Computed values

Calculations on the (110) Heusler Ni<sub>2</sub>MnSn surface (outermost layer Ni<sub>2</sub>MnSn, subsurface Ni<sub>2</sub>MnSn) with r2SCAN meta-GGA yield an atom-projected moment m of the Mn atoms closest to the surface of 4.09 μB.